Calculated properties

The (100) surface of Li4OBr2 (I4/mmm) (9.7 Å film) was studied in r2SCAN+D3(BJ)-ATM, where its specific surface energy equals 0.53 J/m². The (010) surface of Y5S6 (C2/m) (11.5 Å film) was studied in PBEsol, where its specific surface energy equals 1.53 J/m². hexagonal SrAuP (P-6m2) was studied in MACE-MPA-0 (machine-learned potential), where its enthalpy of formation equals -0.91 eV per atom. cubic TaPtCuZn (F-43m) was studied in OFR2, where its density of states N(E) averaged over approximately EF ± 0.2 eV equals 0.338 states/eV per atom and its average Fermi velocity equals 3.009 10⁵ m/s. A thin (100)-oriented layer of InP (ca. 14 Å thick, outermost phosphorus exchanged for antimony) was studied in r2SCAN, where its ionization potential equals 4.30 eV. Within r2SCAN, a neutral vacant oxygen site (next to 4 La) in rhombohedral La6ZrO12 (R-3) (relative to the pure elements, supercell of 38 atoms) is found to have a ΔEf of -0.65 eV. tetragonal Mo4Al3 (I4/mmm) was studied in PBEsol, where its density of states N(E) averaged over approximately EF ± 0.4 eV equals 0.542 states/eV per atom. The (100) surface of Na4OI2 (I4/mmm) (9.3 Å film) was studied in MS-PBEl, where its ionization potential equals 4.30 eV. Within mBEEF, monoclinic MnCl4 (P2/c) is found to have a largest local magnetic moment (spin contribution) of 2.907 μ_B. The (110) facet of tetragonal Sr3CaS4 (P4/mmm) (slab thickness = 5.9 Å) was studied in HSE06, where its computed Eg equals 3.77 eV. Sulfur on the nitrogen site in rhombohedral YTaN2 (R-3m) (1/14 substitution) was studied in r2SCAN, where its ΔE_sub equals 1.86 eV. Magnesium on the indium site (next to 1 As and 3 Sb) in trigonal InAlAsSb (P3m1) (1/8 substitution) was studied in LDA (remark: doubtful: it includes the strain energy of another functional's geometry), where its ΔE_sub equals -0.31 eV. Within MACE-MPA-0 (machine-learned potential), monoclinic BaSr3Ag4As2Sb2 (Cm) is found to have a bulk modulus K of 42 GPa. Manganese on the iridium site in rhombohedral Mg2IrAl3 (R-3m) (1/8 substitution) was studied in HSE06, where its ΔE_sub equals 2.08 eV. Neutral tantalum on the molybdenum site (14-fold site) in monoclinic ZrTa5Mo6 (C2/m) (simulation box of 24 atoms) was studied in r2SCAN, where its max. displacement of host atoms equals 0.051 Å. Within r2SCAN+rVV10, the (010) surface of Sc3BiS6 (P21/m) (3.8 Å film) is found to have an ionization potential of 6.52 eV. Within rVV10, an atomically thin sheet of orthorhombic MoSeTe (Pnnm) (3 ML) is found to have an ionization potential of 4.97 eV. Within HSE12, tetragonal LaPdAuSn2 (P4/nmm) is found to have a computed Eg of 0.00 eV. Within HSE06, the (110) facet of L-Mg2NF (slab thickness = 7.4 Å) is found to have a computed Eg (direct) of 1.725 eV. Within r2SCAN+D3(BJ), the (100) facet of tetragonal CaBiO2I (I4mm) (slab thickness = 6.0 Å) is found to have a computed Eg (direct) of 0.776 eV. Within HSE06, the (110) facet of tetragonal BaY4In5 (P4/mmm) (slab thickness = 8.0 Å) is found to have an E_vac − EF of 3.54 eV. Within r2SCAN, a thin (100)-oriented layer of BaMnFeP2 (ca. 8 Å thick, outermost manganese exchanged for vanadium) is found to have a density of states N(E) averaged over approximately EF ± 0.2 eV of 0.435 states/eV per atom, a near-EF spin polarization of -10.91 % and a largest local magnetic moment (spin contribution) of 2.855 μ_B. Within TASK, triclinic InGaAlAsSb2 (P1) is found to have a photon energy at which the absorption coefficient reaches 10 μm⁻¹ of 2.239 eV, a R at 589 nm of 34.10 %, a real part of the complex refractive index at 589 nm of 3.783, an optical extinction coefficient at a wavelength of 589 nm of 0.292, a real part of the complex refractive index at 193 nm of 1.312 and an optical extinction coefficient at a wavelength of 193 nm of 2.567. Within HSE06+D3(BJ), selenium on the nitrogen site in monoclinic AgNCO (P2_1/m) (1/12 substitution) (remark: doubtful: it includes the strain energy of another functional's geometry) is found to have a ΔE_sub of 2.85 eV. Within HSE06, the (010) facet of monoclinic AuAsTe4 (C2/m) (slab thickness = 6.3 Å) (remark: doubtful: this k-mesh is coarse for a metal) is found to have a conduction band minimum below the vacuum level of 4.93 eV. Within r2SCAN, iron on the rhodium site in tetragonal NbRhPtCu (I-4m2) (1/8 substitution) is found to have a density of states N(E) averaged over approximately EF ± 0.4 eV of 0.431 states/eV per atom, a near-EF spin polarization of -6.81 %, a net μ_spin per cell of 1.867 μ_B and a largest local magnetic moment (spin contribution) of 2.626 μ_B. The (001) facet of orthorhombic ZrNiSi2 (Cmcm) (slab thickness = 3.8 Å) was studied in r2SCAN, where its specific surface energy equals 1.67 J/m². monoclinic Fe3CoNi6 (P2_1/m) was studied in PBEsol, where its enthalpy of formation equals -0.05 eV per atom. orthorhombic BaSrNi2Zn2Ge4 (C222) was studied in PBEsol+DMFT, where its largest long-lived d-shell local moment in the paramagnetic state equals 0.084 μ_B, its largest instantaneous d-shell magnetic moment equals 0.969 μ_B and its quasiparticle mass renormalisation equals 1.207. Within WC, a thin (0001)-oriented layer of Sc4Co2Au (with a thickness of about 14 Å, orientation given in the ordered crystal's own axes) is found to have a density of states N(E) averaged over approximately EF ± 0.2 eV of 0.664 states/eV per atom. Within r2SCAN, sulfur on the chlorine site in rhombohedral KClF6 (R-3) (1/4 substitution) (remark: doubtful: the cell's symmetry or starting geometry may have kept it from a lower structure) is found to have an average distance from the dopant site to its 6 nearest neighbors of 1.578 Å. Scandium on the vanadium site in monoclinic HfVO4 (C2/m) (1/6 substitution) was studied in HSE06, where its cell parameter a equals 12.69 Å, its cell parameter along the b axis equals 3.860 Å, its lattice constant c equals 6.732 Å, its average distance from the dopant site to its nearest neighbor equals 1.896 Å and its relative variation of the volume per atom equals 1.564 %.